Calculations on an isolated pair of neutral Al and Kr atoms (lowest electronic state found, relative to the separate atoms) with scalar-relativistic Hartree-Fock (remark: not checked against measurements) yield an energy relative to the separated atoms at R = 0.2 Å of 8902.6 eV, an energy relative to the separated atoms at R = 0.25 Å of 5566.3 eV, an energy relative to the separated atoms at R = 0.3 Å of 3628.7 eV, an energy relative to the separated atoms at R = 0.35 Å of 2472.3 eV, an energy relative to the separated atoms at R = 0.4 Å of 1759.4 eV and an energy relative to the separated atoms at R = 0.45 Å of 1300.8 eV.

With scalar-relativistic PBE0, we obtain for the isolated neutral V–Ba diatomic system (pair energy minus the sum of the isolated-atom energies, lowest state found) (remark: not checked against measurements) an energy relative to the separated atoms at R = 0.7 Å of 637.1 eV, an energy relative to the separated atoms at R = 0.8 Å of 400.5 eV, an energy relative to the separated atoms at R = 0.9 Å of 259.8 eV, an energy relative to the separated atoms at R = 1 Å of 166.9 eV, an energy relative to the separated atoms at R = 1.1 Å of 108.3 eV and an energy relative to the separated atoms at R = 1.2 Å of 72.02 eV.

Calculations on the isolated neutral Al–Fe diatomic system (pair energy minus the sum of the isolated-atom energies, lowest state found) with scalar-relativistic MP2 (remark: not checked against measurements) yield an energy relative to the separated atoms at R = 0.45 Å of 926.1 eV, an energy relative to the separated atoms at R = 0.5 Å of 682.3 eV, an energy relative to the separated atoms at R = 0.6 Å of 396.1 eV, an energy relative to the separated atoms at R = 0.7 Å of 245.4 eV, an energy relative to the separated atoms at R = 0.8 Å of 151.1 eV and an energy relative to the separated atoms at R = 0.9 Å of 90.74 eV.

With scalar-relativistic ωB97M-V, we obtain for the isolated neutral He–Au diatomic system (pair energy minus the sum of the isolated-atom energies, lowest state found) (remark: not checked against measurements) an energy relative to the separated atoms at R = 0.8 Å of 52.27 eV, an energy relative to the separated atoms at R = 0.9 Å of 32.13 eV, an energy relative to the separated atoms at R = 1 Å of 19.94 eV, an energy relative to the separated atoms at R = 1.1 Å of 12.48 eV, an energy relative to the separated atoms at R = 1.2 Å of 7.908 eV and an energy relative to the separated atoms at R = 1.3 Å of 5.108 eV.

With scalar-relativistic MP2, we obtain for an isolated pair of neutral Sc and Sr atoms (lowest electronic state found, relative to the separate atoms) (remark: not checked against measurements) an energy relative to the separated atoms at R = 0.4 Å of 2706.2 eV, an energy relative to the separated atoms at R = 0.45 Å of 1915.4 eV, an energy relative to the separated atoms at R = 0.5 Å of 1402.3 eV, an energy relative to the separated atoms at R = 0.6 Å of 817.4 eV, an energy relative to the separated atoms at R = 0.7 Å of 507.8 eV and an energy relative to the separated atoms at R = 0.8 Å of 323.2 eV.

Calculations on the isolated neutral Kr–Re diatomic system (pair energy minus the sum of the isolated-atom energies, lowest state found) with scalar-relativistic LDA (remark: not checked against measurements; lacks spin-orbit coupling, which matters here) yield an energy relative to the separated atoms at R = 3 Å of 0.027 eV, an energy relative to the separated atoms at R = 3.25 Å of -0.043 eV, an energy relative to the separated atoms at R = 3.5 Å of -0.068 eV and an energy relative to the separated atoms at R = 3.75 Å of -0.069 eV.

Calculations on an isolated pair of neutral F and Sb atoms (lowest electronic state found, relative to the separate atoms) with scalar-relativistic LDA (remark: not checked against measurements) yield an energy relative to the separated atoms at R = 1.8 Å of -5.223 eV.

Calculations on the isolated neutral Li–I diatomic system (pair energy minus the sum of the isolated-atom energies, lowest state found) with scalar-relativistic CCSD(T) (remark: not checked against measurements) yield an energy relative to the separated atoms at R = 0.9 Å of 57.42 eV, an energy relative to the separated atoms at R = 1 Å of 38.68 eV, an energy relative to the separated atoms at R = 1.1 Å of 26.66 eV, an energy relative to the separated atoms at R = 1.2 Å of 18.33 eV, an energy relative to the separated atoms at R = 1.3 Å of 12.21 eV and an energy relative to the separated atoms at R = 1.4 Å of 7.608 eV.

With scalar-relativistic r2SCAN, we obtain for the isolated neutral S–As diatomic system (pair energy minus the sum of the isolated-atom energies, lowest state found) (remark: not checked against measurements) an energy relative to the separated atoms at R = 1.1 Å of 56.98 eV, an energy relative to the separated atoms at R = 1.2 Å of 35.72 eV, an energy relative to the separated atoms at R = 1.3 Å of 21.09 eV, an energy relative to the separated atoms at R = 1.4 Å of 11.26 eV, an energy relative to the separated atoms at R = 1.5 Å of 4.818 eV and an energy relative to the separated atoms at R = 1.6 Å of 0.734 eV.

Calculations on the isolated neutral Ne–Sb diatomic system (pair energy minus the sum of the isolated-atom energies, lowest state found) with scalar-relativistic ωB97M-V (remark: not checked against measurements) yield an energy relative to the separated atoms at R = 1.8 Å of 3.831 eV, an energy relative to the separated atoms at R = 2 Å of 2.406 eV, an energy relative to the separated atoms at R = 2.2 Å of 1.384 eV, an energy relative to the separated atoms at R = 2.4 Å of 0.756 eV, an energy relative to the separated atoms at R = 2.6 Å of 0.405 eV and an energy relative to the separated atoms at R = 2.8 Å of 0.212 eV.

Calculations on an isolated pair of neutral Ni and Cu atoms (lowest electronic state found, relative to the separate atoms) with scalar-relativistic PBE0 (remark: not checked against measurements) yield an energy relative to the separated atoms at R = 2 Å of -1.547 eV.

Calculations on the isolated neutral He–Tl diatomic system (pair energy minus the sum of the isolated-atom energies, lowest state found) with scalar-relativistic Hartree-Fock (remark: not checked against measurements; lacks spin-orbit coupling, which matters here) yield an energy relative to the separated atoms at R = 0.6 Å of 163.8 eV, an energy relative to the separated atoms at R = 0.7 Å of 100.6 eV, an energy relative to the separated atoms at R = 0.8 Å of 64.58 eV, an energy relative to the separated atoms at R = 0.9 Å of 42.50 eV, an energy relative to the separated atoms at R = 1 Å of 28.19 eV and an energy relative to the separated atoms at R = 1.1 Å of 18.91 eV.

With scalar-relativistic r2SCAN, we obtain for an isolated pair of neutral Sc and Cs atoms (lowest electronic state found, relative to the separate atoms) (remark: not checked against measurements) an energy relative to the separated atoms at R = 1.2 Å of 88.28 eV, an energy relative to the separated atoms at R = 1.3 Å of 62.41 eV, an energy relative to the separated atoms at R = 1.4 Å of 44.31 eV, an energy relative to the separated atoms at R = 1.5 Å of 31.44 eV, an energy relative to the separated atoms at R = 1.6 Å of 22.30 eV and an energy relative to the separated atoms at R = 1.8 Å of 11.07 eV.

With scalar-relativistic LDA, we obtain for the isolated neutral H–Mo diatomic system (pair energy minus the sum of the isolated-atom energies, lowest state found) (remark: not checked against measurements) an energy relative to the separated atoms at R = 0.05 Å of 8004.5 eV, an energy relative to the separated atoms at R = 0.07 Å of 5010.5 eV, an energy relative to the separated atoms at R = 0.1 Å of 2933.4 eV, an energy relative to the separated atoms at R = 0.125 Å of 2035.7 eV, an energy relative to the separated atoms at R = 0.15 Å of 1477.6 eV and an energy relative to the separated atoms at R = 0.2 Å of 860.8 eV.

With scalar-relativistic CCSD(T), we obtain for an isolated pair of neutral Nb and Re atoms (lowest electronic state found, relative to the separate atoms) (remark: not checked against measurements; lacks spin-orbit coupling, which matters here) an energy relative to the separated atoms at R = 1.6 Å of 2.413 eV and an energy relative to the separated atoms at R = 1.8 Å of -3.921 eV.

With scalar-relativistic MP2, we obtain for the isolated neutral Pd–Sb diatomic system (pair energy minus the sum of the isolated-atom energies, lowest state found) (remark: not checked against measurements) an energy relative to the separated atoms at R = 0.9 Å of 409.9 eV, an energy relative to the separated atoms at R = 1 Å of 264.4 eV, an energy relative to the separated atoms at R = 1.1 Å of 172.0 eV, an energy relative to the separated atoms at R = 1.2 Å of 110.3 eV, an energy relative to the separated atoms at R = 1.3 Å of 69.55 eV and an energy relative to the separated atoms at R = 1.4 Å of 43.50 eV.

With scalar-relativistic CCSD(T), we obtain for the isolated neutral Cr–Zn diatomic system (pair energy minus the sum of the isolated-atom energies, lowest state found) (remark: not checked against measurements) an energy relative to the separated atoms at R = 1.3 Å of 25.71 eV, an energy relative to the separated atoms at R = 1.4 Å of 17.11 eV, an energy relative to the separated atoms at R = 1.5 Å of 11.50 eV, an energy relative to the separated atoms at R = 1.6 Å of 7.738 eV, an energy relative to the separated atoms at R = 1.8 Å of 3.386 eV and an energy relative to the separated atoms at R = 2 Å of 1.307 eV.

With scalar-relativistic Hartree-Fock, we obtain for the isolated neutral Zn–Rh diatomic system (pair energy minus the sum of the isolated-atom energies, lowest state found) (remark: not checked against measurements) an energy relative to the separated atoms at R = 1.3 Å of 39.08 eV, an energy relative to the separated atoms at R = 1.4 Å of 25.56 eV, an energy relative to the separated atoms at R = 1.5 Å of 16.93 eV, an energy relative to the separated atoms at R = 1.6 Å of 11.28 eV, an energy relative to the separated atoms at R = 1.8 Å of 4.794 eV and an energy relative to the separated atoms at R = 2 Å of 2.162 eV.

With scalar-relativistic PBE0, we obtain for an isolated pair of neutral Be and Y atoms (lowest electronic state found, relative to the separate atoms) (remark: not checked against measurements) an energy relative to the separated atoms at R = 1.4 Å of 7.898 eV, an energy relative to the separated atoms at R = 1.5 Å of 5.692 eV, an energy relative to the separated atoms at R = 1.6 Å of 4.146 eV, an energy relative to the separated atoms at R = 1.8 Å of 2.057 eV, an energy relative to the separated atoms at R = 2 Å of 0.583 eV and an energy relative to the separated atoms at R = 2.2 Å of -0.241 eV.

Calculations on the isolated neutral Sn–Pt diatomic system (pair energy minus the sum of the isolated-atom energies, lowest state found) with scalar-relativistic Hartree-Fock (remark: not checked against measurements) yield an energy relative to the separated atoms at R = 0.4 Å of 8495.3 eV, an energy relative to the separated atoms at R = 0.45 Å of 5914.1 eV, an energy relative to the separated atoms at R = 0.5 Å of 4257.0 eV, an energy relative to the separated atoms at R = 0.6 Å of 2367.4 eV, an energy relative to the separated atoms at R = 0.7 Å of 1365.5 eV and an energy relative to the separated atoms at R = 0.8 Å of 809.0 eV.

With scalar-relativistic LDA, we obtain for the isolated neutral Ge–Sr diatomic system (pair energy minus the sum of the isolated-atom energies, lowest state found) (remark: not checked against measurements) an energy relative to the separated atoms at R = 0.3 Å of 7825.9 eV, an energy relative to the separated atoms at R = 0.35 Å of 5264.0 eV, an energy relative to the separated atoms at R = 0.4 Å of 3668.4 eV, an energy relative to the separated atoms at R = 0.45 Å of 2611.8 eV, an energy relative to the separated atoms at R = 0.5 Å of 1920.0 eV and an energy relative to the separated atoms at R = 0.6 Å of 1074.4 eV.

With scalar-relativistic MP2, we obtain for the isolated neutral Rh–Hf diatomic system (pair energy minus the sum of the isolated-atom energies, lowest state found) (remark: not checked against measurements; less sure, as one determinant describes the pair poorly) an energy relative to the separated atoms at R = 0.6 Å of 1888.2 eV.

Calculations on an isolated pair of neutral Na and Sb atoms (lowest electronic state found, relative to the separate atoms) with scalar-relativistic PBE0 (remark: not checked against measurements) yield an energy relative to the separated atoms at R = 1.1 Å of 62.80 eV, an energy relative to the separated atoms at R = 1.2 Å of 41.31 eV, an energy relative to the separated atoms at R = 1.3 Å of 27.94 eV, an energy relative to the separated atoms at R = 1.4 Å of 19.40 eV, an energy relative to the separated atoms at R = 1.5 Å of 13.79 eV and an energy relative to the separated atoms at R = 1.6 Å of 9.994 eV.

With scalar-relativistic PBE0, we obtain for an isolated pair of neutral Ni and Au atoms (lowest electronic state found, relative to the separate atoms) (remark: not checked against measurements) an energy relative to the separated atoms at R = 0.8 Å of 445.5 eV, an energy relative to the separated atoms at R = 0.9 Å of 267.5 eV, an energy relative to the separated atoms at R = 1 Å of 165.4 eV, an energy relative to the separated atoms at R = 1.1 Å of 103.9 eV, an energy relative to the separated atoms at R = 1.2 Å of 65.70 eV and an energy relative to the separated atoms at R = 1.3 Å of 41.48 eV.

With scalar-relativistic r2SCAN, we obtain for an isolated neutral Li–Li atom pair (pair energy minus the sum of the isolated-atom energies, lowest state found) (remark: not checked against measurements) an energy relative to the separated atoms at R = 0.05 Å of 2025.0 eV, an energy relative to the separated atoms at R = 0.07 Å of 1318.3 eV, an energy relative to the separated atoms at R = 0.1 Å of 812.8 eV, an energy relative to the separated atoms at R = 0.125 Å of 591.7 eV, an energy relative to the separated atoms at R = 0.15 Å of 452.2 eV and an energy relative to the separated atoms at R = 0.2 Å of 291.1 eV.

Calculations on an isolated pair of neutral Si and P atoms (lowest electronic state found, relative to the separate atoms) with scalar-relativistic CCSD(T) (remark: not checked against measurements) yield an energy relative to the separated atoms at R = 0.4 Å of 1032.2 eV, an energy relative to the separated atoms at R = 0.45 Å of 780.0 eV, an energy relative to the separated atoms at R = 0.5 Å of 574.0 eV, an energy relative to the separated atoms at R = 0.6 Å of 324.8 eV, an energy relative to the separated atoms at R = 0.7 Å of 196.4 eV and an energy relative to the separated atoms at R = 0.8 Å of 125.7 eV.

With scalar-relativistic LDA, we obtain for the isolated neutral He–Fe diatomic system (pair energy minus the sum of the isolated-atom energies, lowest state found) (remark: not checked against measurements) an energy relative to the separated atoms at R = 2 Å of 0.188 eV, an energy relative to the separated atoms at R = 2.2 Å of 0.115 eV, an energy relative to the separated atoms at R = 2.4 Å of 0.064 eV, an energy relative to the separated atoms at R = 2.6 Å of 0.036 eV, an energy relative to the separated atoms at R = 2.8 Å of 0.015 eV and an energy relative to the separated atoms at R = 3 Å of 0.003 eV.

With scalar-relativistic LDA, we obtain for an isolated pair of neutral Lu and Pt atoms (lowest electronic state found, relative to the separate atoms) (remark: not checked against measurements) an energy relative to the separated atoms at R = 1 Å of 272.5 eV.

With scalar-relativistic Hartree-Fock, we obtain for the isolated neutral Cs–W diatomic system (pair energy minus the sum of the isolated-atom energies, lowest state found) (remark: not checked against measurements) an energy relative to the separated atoms at R = 0.4 Å of 8622.6 eV, an energy relative to the separated atoms at R = 0.45 Å of 5971.3 eV, an energy relative to the separated atoms at R = 0.5 Å of 4283.5 eV, an energy relative to the separated atoms at R = 0.6 Å of 2369.1 eV, an energy relative to the separated atoms at R = 0.7 Å of 1370.5 eV and an energy relative to the separated atoms at R = 0.8 Å of 821.7 eV.

With scalar-relativistic MP2, we obtain for the isolated neutral Be–Sc diatomic system (pair energy minus the sum of the isolated-atom energies, lowest state found) (remark: not checked against measurements) an energy relative to the separated atoms at R = 0.7 Å of 96.38 eV, an energy relative to the separated atoms at R = 0.8 Å of 60.53 eV, an energy relative to the separated atoms at R = 0.9 Å of 37.84 eV, an energy relative to the separated atoms at R = 1 Å of 23.99 eV, an energy relative to the separated atoms at R = 1.1 Å of 15.74 eV and an energy relative to the separated atoms at R = 1.2 Å of 11.03 eV.

With scalar-relativistic r2SCAN, we obtain for the isolated neutral H–Bi diatomic system (pair energy minus the sum of the isolated-atom energies, lowest state found) (remark: not checked against measurements) an energy relative to the separated atoms at R = 0.07 Å of 8886.4 eV, an energy relative to the separated atoms at R = 0.1 Å of 5055.3 eV, an energy relative to the separated atoms at R = 0.125 Å of 3445.1 eV, an energy relative to the separated atoms at R = 0.15 Å of 2452.9 eV, an energy relative to the separated atoms at R = 0.2 Å of 1370.0 eV and an energy relative to the separated atoms at R = 0.25 Å of 851.6 eV.

Calculations on the isolated neutral Sr–Mo diatomic system (pair energy minus the sum of the isolated-atom energies, lowest state found) with scalar-relativistic MP2 (remark: not checked against measurements) yield an energy relative to the separated atoms at R = 1.5 Å of 21.97 eV, an energy relative to the separated atoms at R = 1.6 Å of 13.81 eV, an energy relative to the separated atoms at R = 1.8 Å of 5.645 eV, an energy relative to the separated atoms at R = 2.6 Å of 0.522 eV, an energy relative to the separated atoms at R = 2.8 Å of 0.016 eV and an energy relative to the separated atoms at R = 3 Å of -0.258 eV.